crystal	case	functional	remark	result
bilayer of GaSe-type Ga2SeTe (Te-Ga-Ga-Se from the bottom) on ZrSe2 sliding from AbC AccA to AbC BaaB stacking	sites lettered from the bottom, anions in capitals, strained to a common lattice	r2SCAN+rVV10	not checked against measurements	in-plane lattice constant 3.854 angstrom; biaxial lattice strain on ZrSe2 1.65 %; biaxial strain of the GaSe-type Ga2SeTe (Te-Ga-Ga-Se from the bottom) layer -1.54 %; magnitude of the electrostatic potential step across a lone GaSe-type Ga2SeTe layer on this lattice 0.336 V
α-In2Se3-type In2SeTe2 QL, atomic order Se-In-Te-In-Te (bottom first)	relaxed from a polar start, fourfold metal below and sixfold above	LDA	not checked against measurements; another form is lower than the polar one	in-plane lattice constant 4.157 angstrom
bilayer of GaSe-type GaInS2 (S-Ga-In-S from the bottom) on SnS2 sliding from AbC AbbA to AbC BccB stacking	sites lettered from the bottom, anions in capitals, strained to a common lattice	optB86b-vdW	not checked against measurements	in-plane lattice constant 3.696 angstrom; change in the electrostatic potential jump, upper minus lower vacuum 8.1 mV; switchable 2D polarisation (half the magnitude of the change in vertical dipole per unit area) 0.036 pC/m; peak interlayer shear stress (out of AbC AbbA stacking) 378 MPa
antiparallel bilayer of GaSe-type AlSe on ZrS2 sliding from AbC AccA to AbC BaaB stacking	sites lettered from the bottom, anions in capitals, strained to a common lattice	r2SCAN+rVV10	not checked against measurements	in-plane lattice constant 3.710 angstrom; biaxial lattice strain on ZrS2 0.90 %; biaxial strain of the GaSe-type AlSe layer -0.84 %; change in the electrostatic potential jump, upper minus lower vacuum -41.1 mV; switchable 2D polarisation (half the magnitude of the change in vertical dipole per unit area) 0.182 pC/m; interlayer binding energy (in AbC AccA stacking) 15.71 meV/Å²
5-layer stack of MoSe2 in AbA BcB AbA BcB CaC stacking	sites lettered from the bottom, anions in capitals	rev-vdW-DF2	not checked against measurements	lattice parameter fixed to that of the isolated monolayer 3.294 angstrom; ΔV (top vacuum − bottom vacuum) -109.4 mV; 2D electric polarization along the upward surface normal -0.969 pC/m
ZrSSe (Se-Zr-S from the bottom) on SnS2 bilayer sliding from AbC AcB to AbC BaC stacking	sites lettered from the bottom, anions in capitals, strained to a common lattice	rev-vdW-DF2	not checked against measurements	in-plane lattice constant 3.694 angstrom; change in the electrostatic potential jump, upper minus lower vacuum -158.4 mV; switchable 2D polarisation (half the magnitude of the change in vertical dipole per unit area) 0.701 pC/m
parallel bilayer of GaSe-type AlS on GaS sliding from AbbA BccB to AbbA CaaC stacking	sites lettered from the bottom, anions in capitals, strained to a common lattice	optB86b-vdW	not checked against measurements	in-plane lattice constant 3.577 angstrom; change in the electrostatic potential jump, upper minus lower vacuum 4.8 mV; switchable 2D polarisation (half the magnitude of the change in vertical dipole per unit area) 0.021 pC/m; peak interlayer shear stress (out of AbbA CaaC stacking) 289 MPa
parallel bilayer of CdI2-type ZnBr2 on ZrS2 sliding from AbC AbC to AbC BcA stacking	sites lettered from the bottom, anions in capitals, strained to a common lattice	rev-vdW-DF2	not checked against measurements	in-plane lattice constant 3.691 angstrom; change in the electrostatic potential jump, upper minus lower vacuum -37.2 mV; switchable 2D polarisation (half the magnitude of the change in vertical dipole per unit area) 0.164 pC/m
bilayer of GaSe-type Ga2SSe (S-Ga-Ga-Se from the bottom) on GaSe-type Ga2SSe (Se-Ga-Ga-S from the bottom) sliding from AbbA BaaB to AbbA CbbC stacking	sites lettered from the bottom, anions in capitals	optB86b-vdW	not checked against measurements	lattice parameter fixed to that of the isolated monolayer 3.684 angstrom
AlGaSSe2 monolayer of the α-In2Se3 structure type, stacked Se-Al-S-Ga-Se upward from the bottom	relaxed from a polar start, fourfold metal below and sixfold above	r2SCAN+rVV10	the polar form has no barrier to reversal; another form is lower than the polar one	in-plane lattice constant 3.729 angstrom
bilayer of SnSSe (S-Sn-Se from the bottom) on GaSe sliding from AbbA BaC to AbbA CbA stacking	sites lettered from the bottom, anions in capitals, strained to a common lattice	r2SCAN+rVV10	not checked against measurements	in-plane lattice constant 3.744 angstrom; biaxial lattice strain on GaSe -0.19 %; ε_biax of the SnSSe (S-Sn-Se from the bottom) layer 0.21 %; lone-SnSSe-layer potential step magnitude on this lattice 0.302 V; change in the electrostatic potential jump, upper minus lower vacuum -2.9 mV; switchable 2D polarisation (half the magnitude of the change in vertical dipole per unit area) 0.013 pC/m
bilayer α-In2Se3-type In2Te3 with neither fourfold side at the interface, sliding from AbBcA BaCcB to AbBcA CbAaC stacking	sites lettered from the bottom, anions in capitals	optB86b-vdW	not checked against measurements; a layer's own planes slip at some shifts, so it may keep its form only by symmetry	lattice parameter fixed to that of the isolated monolayer 4.336 angstrom; change in the electrostatic potential jump, upper minus lower vacuum -126.2 mV; switchable 2D polarisation (half the magnitude of the change in vertical dipole per unit area) 0.559 pC/m
bilayer of HfSSe (S-Hf-Se from the bottom) on HfSSe (Se-Hf-S from the bottom) sliding from AcB CaB to AcB AbC stacking	sites lettered from the bottom, anions in capitals	LDA	not checked against measurements	lattice parameter fixed to that of the isolated monolayer 3.618 angstrom; change in the electrostatic potential jump, upper minus lower vacuum 78.4 mV; switchable 2D polarisation (half the magnitude of the change in vertical dipole per unit area) 0.347 pC/m; activation energy for interlayer sliding 10.39 meV per unit cell; energy barrier per unit area for interlayer sliding 0.916 meV/Å^2; maximum shear stress along the interlayer sliding path 222 MPa
PtSSe (S-Pt-Se from the bottom) on PtSe2 bilayer sliding from AbC AcB to AbC BaC stacking	sites lettered from the bottom, anions in capitals, strained to a common lattice	r2SCAN+rVV10	not checked against measurements	in-plane lattice constant 3.646 angstrom; biaxial lattice strain on PtSe2 -1.12 %; ε_biax of the PtSSe (S-Pt-Se from the bottom) layer 1.09 %; lone-PtSSe-layer potential step magnitude on this lattice 0.736 V; change in the electrostatic potential jump, upper minus lower vacuum -178.5 mV; switchable 2D polarisation (half the magnitude of the change in vertical dipole per unit area) 0.790 pC/m
antiparallel bilayer of ZnI2 in the CdI2 structure undergoing interlayer sliding from AbC AcB to AbC BaC stacking	sites lettered from the bottom, anions in capitals	r2SCAN+rVV10	-	lattice parameter fixed to that of the isolated monolayer 4.033 angstrom
α-In2Se3-prototype Al2Se3 bilayer (top layer fourfold side down, bottom layer fourfold side up) sliding from AcBbA BcCaB to AcBbA CaAbC	sites lettered from the bottom, anions in capitals	r2SCAN+rVV10	not checked against measurements	lattice parameter fixed to that of the isolated monolayer 3.748 angstrom; lone α-In2Se3-type Al2Se3 layer potential step magnitude on this lattice 1.949 V; change in the electrostatic potential jump, upper minus lower vacuum -15.4 mV; switchable 2D polarisation (half the magnitude of the change in vertical dipole per unit area) 0.068 pC/m; E_b 14.84 meV/Å^2; maximum shear stress along the interlayer sliding path 265 MPa